Calculated properties

Si₃N₄/GaN system (polar GaN orientations), N atom (bonded to 2 Si at 1.63 to 1.65 Å with an angle of 117°; 2.7 Å from the defect's centre; 3.5 Å into the amorphous Si3N4 from the interface at the Ga face (0001) of GaN) at an N vacancy (charge -1; 5.1 Å into the amorphous Si3N4 from the interface at the Ga face (0001) of GaN) in a stack; PBEsol ΔSCF on HSE06 geometries (remark: atoms' shifts narrowly missed their lab check; one small model of the interface; includes a wider rearrangement of the stack; atoms move off their sites; a lower structure may be missing); change in the same atom's N 1s binding energy on introducing the defect -2.05 eV; contribution of initial-state effects to the nitrogen 1s XPS shift compared with the same atom without the defect -1.68 eV; final-state relaxation contribution to the N 1s BE shift vs. the same atom with no defect -0.37 eV
silylated SiO₂ (α-cristobalite, (101) face) with 2.4 –OSi(CH₃)₃ and 2.4 residual OH per nm², N atom (in a molecule with no bond to the surface; bonded to H, C and N; donating an H bond to O) of intact adsorbed 1,2,4-triazole, adsorbate coverage of 0.61 per nm²; PBEsol ΔSCF on r²SCAN+rVV10 geometries (remark: not checked against measurements; one of several forms of this termination); core-level N 1s binding-energy shift (relative to N bonded to H, C and N in gaseous triazole) -1.45 eV
bare wurtzite ZnO(10-10), N atom (in C6H18N3Zr; bonded to 2 C and Zr, and to Zn of the surface; one of 2 alike) of the adsorbed product of the step Zr(NMe2)4 → Zr(NMe2)3* + NMe2*, coverage 0.75 per nm²; r²SCAN ΔSCF on r²SCAN+rVV10 geometries (remark: not checked against measurements; the product may have lower forms); core-level shift (CLS) of N 1s relative to N with 2 C and one Zr as bonded neighbours in the isolated Zr(NMe2)4 molecule 0.89 eV; ΔE_initial(N 1s) relative to N bonded to 2 C and Zr in Zr(NMe₂)₄(g) 1.95 eV; screening part of the nitrogen 1s chemical shift, ref. N bound to 2 C and Zr in gaseous TDMAZ -1.06 eV
non-crystalline HfO₂ carrying 6.7 OH per nm² of surface, N atom (bonded to 2 C and Mo; accepting an H bond from O) of intact adsorbed Mo(NMe2)4, adsorbate coverage of 0.84 per nm²; HSE06 ΔSCF on r²SCAN+rVV10 geometries (remark: not checked against measurements; one small patch, and a learned potential made the glass; a lower magnetic state wasn't used; at best metastable, as a reacted form is lower); N 1s core-level BE shift referenced to N bonded to 2 C and Mo in the isolated Mo(NMe2)4 precursor -0.88 eV
bare monoclinic ZrO2(-111), N atom (bonded to H, C and Si, and to Zr of the surface) of intact adsorbed SiH2(NHtBu)2, coverage 0.75 per nm²; r²SCAN ΔSCF on r²SCAN+rVV10 geometries (remark: not checked against measurements); core-level N 1s binding-energy shift (relative to N bonded to H, C and Si in gaseous SiH2(NHtBu)2) -0.01 eV; initial-state part of the N 1s shift (relative to N bonded to H, C and Si in gaseous SiH2(NHtBu)2) 1.42 eV; final-state (screening) part of the N 1s shift (relative to N bonded to H, C and Si in gaseous SiH2(NHtBu)2) -1.43 eV
amorphous InGaZnO4 with 6.9 OH per nm², N atom (in C11H24N3Zr; bonded to H, 2 C and Zr; donating an H bond to O) of reacted ZrCp(NMe2)3 (turned into C11H24N3Zr (with H from the slab, on Ga and O)), coverage 0.86 per nm²; PBEsol ΔSCF on r²SCAN+rVV10 geometries (remark: not checked against measurements; one small patch, and a learned potential made the glass; the surface is metastable, as it has a lower form; other products may be lower); N 1s core-level shift (CLS) vs. gas-phase CpZr(NMe2)3 N bonded to 2 C and Zr, mean of 3 alike atoms 1.63 eV